{"formula": "gaseous MoO(OEt)", "case": "name: ethoxooxomolybdenum", "xc": "binary-encounter-Bethe (BEB) theory on G0W0 levels//ωB97X-D3(BJ)", "remark": "not checked against measurements", "total electron-impact ionization cross section at 50 eV [Å²]": 13.5, "total electron-impact ionization cross section at 70 eV [Å²]": 14.5, "total electron-impact ionization cross section at 100 eV [Å²]": 14.3, "total electron-impact ionization cross section at 200 eV [Å²]": 11.7, "total electron-impact ionization cross section at 500 eV [Å²]": 7.03, "total electron-impact ionization cross section at 1000 eV [Å²]": 4.31}
{"formula": "zincblende GaAs", "case": "As monovacancy paired with a Ga-on-As antisite defect, q = 0, S = 1/2, approximately C1 symmetry", "xc": "DFT-HSE06", "total spin population on the As atoms [electrons]": 0.34, "total spin population on the Ga atoms [electrons]": 0.66}
{"formula": "the reaction MoO2I2(g) + 4 CH3OH(g) → Mo(s) + 4 HCHO(g) + 2 H2(g) + I2(g) + 2 H2O(g)", "xc": "r²SCAN+rVV10//rev-vdW-DF2", "remark": "this method missed its lab check, putting depositions too far uphill", "ΔE_elec of reaction [eV]": 5.83, "Gibbs reaction energy at 200 °C, all gases at 1 bar each [eV]": 2.68, "Gibbs reaction energy at 300 °C, all gases at 1 bar each [eV]": 2.18, "Gibbs reaction energy at 400 °C, all gases at 1 bar each [eV]": 1.68}
{"formula": "wurtzite AlN", "sg": "P63mc", "case": "Be on Al's site next to Ca on Al's site, charge -1, spin 1/2, about C1 symmetry, nucleus: Al with 4 N at 1.88 to 1.90 Å, 4.35 Å from the atom with the most spin", "xc": "DFT-HSE06", "²⁷Al C_Q [MHz]": 1.93, "asymmetry of the EFG tensor": 0.60, "site spin magnetisation (Voronoi-cell integration) [electrons]": 0.010, "local s-channel spin population (PAW-sphere projection) [electrons]": 0.001, "local p-channel spin population (PAW-sphere projection) [electrons]": 0.006, "atomic d spin population ρ_d (PAW sphere) [electrons]": 0.002}
{"formula": "amorphous indium gallium oxide with an atomic In:Ga ratio of 1:2", "case": "O atom (bonded to 3 Ga at 1.87 to 2.05 Å), quenched sample no. 5, free of defects", "xc": "r²SCAN with semicore states", "remark": "such values missed their lab check; a learned potential made the glass", "electric quadrupole coupling constant C_Q of the O-17 nucleus [MHz]": 4.72}
{"formula": "solid Ga(CH2SiMe3)3 (CH2SiMe3 has SMILES C[Si](C)(C)[CH2-])", "case": "molecular crystal, space group P-1, 2 formula units per primitive cell, hypothetical packing copied from the In analogue", "xc": "r²SCAN+rVV10//rev-vdW-DF2", "remark": "the same calculation in rev-vdW-DF2 missed its lab check on differences between like compounds; melting and decomposition are ignored", "log10 vapour pressure (Pa) at 0 °C": -0.1, "log10 vapour pressure (Pa) at 25 °C": 1.5, "log10 vapour pressure (Pa) at 50 °C": 2.9, "log10 vapour pressure (Pa) at 100 °C": 5.1, "temperature for a sublimation pressure of 1 Torr [K]": 308}
{"formula": "amorphous In-Ga-Zn oxide (In:Ga:Zn = 1:2:1)", "case": "Ga atom (bonded to 4 O; 3.27 Å from the defect) at interstitial H (charge -1; as a hydroxyl; nearest metals In at 2.6 Å, In at 2.6 Å, Ga at 2.7 Å, Ga at 2.8 Å and Ga at 3.0 Å)", "xc": "DFT-r2SCAN", "remark": "such values missed their lab check; a learned potential made the glass; metals trap two of the electrons, and in HSE06 such forms are almost never as stable as charge +1; includes a lasting rearrangement of the glass; the sign means little, as η is near 1", "⁷¹Ga quadrupolar coupling constant C_Q [MHz]": 18.1, "asymmetry η_Q of the quadrupole coupling tensor": 0.97}
{"formula": "O vacancy with added N near the interface of monoclinic HfO₂(001) on amorphous SiO₂", "case": "2.5 Å from interface 1, on the monoclinic HfO₂ side", "xc": "DFT-r2SCAN", "remark": "one site in one model; the same calculation in HSE06 missed its lab check", "thermodynamic transition level ε(+2/-1) referenced to the valence band maximum of monoclinic HfO₂ [eV]": 0.96}
{"formula": "NH₂/OH/NH-terminated a-Si₂N₂O (1.7, 3.4 and 3.4 groups/nm², respectively)", "case": "etch step (*N)(*O)2SiF + HF(g) + H2O(g) → (*N)(*O)SiF2 + *OH + H2O(g) (HF breaking the Si-O back bond, with H2O as the proton's relay), at the Si initially bonded to F (1.59 Å), O (1.62 Å), O (1.62 Å) and N (1.70 Å), breaking its 1.62 Å bond, 1.18 nm² cell", "xc": "RPBE//r²SCAN+rVV10", "remark": "not checked against measurements; a better way to the gas may need less; its edge-sharing tetrahedra may be unusually reactive; one patch of a glass that a learned potential made; one site of one small amorphous model; the surface is metastable, as it has a lower form", "desorption energy E_des of the volatile product [eV]": 0.27}
{"formula": "BaTiO₃ (perovskite, 8 f.u. cell, 1 Nd in place of Ba, 1 Al in place of Ti)", "case": "one special quasirandom structure, stress-free geometry, space group R3m, pseudocubic a ≤ b ≤ c, mechanically clamped single domain at 0 K", "xc": "DFT-PBEsol", "remark": "the same calculation in r2SCAN+rVV10 missed its lab check; the cell is polar, so this may be a frozen ferroelectric's response", "minimum principal static relative permittivity": 55.1, "intermediate principal static relative permittivity": 124, "maximum static dielectric eigenvalue ε_max": 124}
{"formula": "BaTiO₃ (perovskite, 8 f.u. cell, 2 Ca in place of Ba, 2 Zr in place of Ti)", "case": "single SQS supercell, relaxed to zero stress, Cm symmetry, pseudocubic lattice with a ≤ b ≤ c, monodomain at 0 K, strain clamped", "xc": "DFT-PBEsol", "remark": "the same calculation in r2SCAN+rVV10 missed its lab check; functionals disagree over twofold along one direction; the cell is polar, so this may be a frozen ferroelectric's response; its symmetry isn't settled", "isotropic average of the static dielectric tensor": 52.0, "static k-value in the a direction": 64.9, "static relative permittivity along the b axis": 64.9, "static relative permittivity along the c axis": 26.4}
{"formula": "α-cristobalite SiO2(101) with 4.9 single silanols per nm²", "case": "band of the symmetric Si-O stretch of O bonded to two Si (mixed with the motion of the slab's own bonds; one mode per cell) at the reacting site after the step O-H* + SiPh(OMe)3 → O-SiPh(OMe)2* + MeOH, 1.6 nm² cell", "xc": "rev-vdW-DF2", "remark": "not checked against measurements; the product may have lower forms; less sure, as it couples to atoms that were held", "I_IR per cell (E ⊥ surface) [km/mol]": 0.1}
{"formula": "Ge", "sg": "Fd-3m", "case": "ordered alloy with Ga on 1 of 16 Ge sites, neutral Ge15Ga cell of symmetry R3m, in tension along [111], other stresses relaxed", "xc": "DFT-r2SCAN", "true tensile stress at 1% strain [GPa]": 1.26, "true tensile stress at 2.5% strain [GPa]": 3.14, "true tensile stress at 5% strain [GPa]": 6.10, "true tensile stress at 7.5% strain [GPa]": 8.73, "true tensile stress at 10% strain [GPa]": 11.0, "true tensile stress at 12.5% strain [GPa]": 12.9}
{"formula": "(111) face of bare rhodium", "case": "ordered monolayer of the alcohol C12H26O (R-OH → RO* + ½ H2, R = dodecyl), surface density 4.6 molecules per nm², 2 in each cell", "xc": "optB88-vdW on rev-vdW-DF2 geometries", "remark": "not checked against measurements", "energy change per molecule on reaction of the gas with the uncoated surface (negative if energy is released) [eV]": -1.69}
{"formula": "amorphous Ga-Zn oxide (Ga:Zn = 2:1)", "case": "O atom (bonded to 2 Ga and 2 Zn; to 2 Ga and 1 Zn without the defect; 3.05 Å from the defect) at interstitial H (charge -1; as a hydroxyl; nearest metals Ga at 2.5 Å, Ga at 2.5 Å, Ga at 2.6 Å, Ga at 3.0 Å and Ga at 3.1 Å)", "xc": "HSE06 on r²SCAN geometries", "remark": "such values missed their lab check; a learned potential made the glass; metals trap two of the electrons; includes a lasting rearrangement of the glass", "electric quadrupole coupling constant C_Q of the O-17 nucleus [MHz]": 3.47}
{"formula": "amorphous InGaZnO4 with 6.9 OH per nm²", "case": "band of the Al-O stretch of OH bonded to Al and Zn (mixed with the Al-O stretch of OH bonded to Al and In; one mode per cell) at the reacting site after the step O-AlCl2* + H2O → O-AlCl(OH)* + HCl (earlier: AlCl3 monomer binds at O-H and loses Cl as HCl), 1.2 nm² cell", "xc": "rev-vdW-DF2", "remark": "not checked against measurements; one small patch, and a learned potential made the glass; the product may have lower forms", "I_IR per cell (E ⊥ surface) [km/mol]": 42}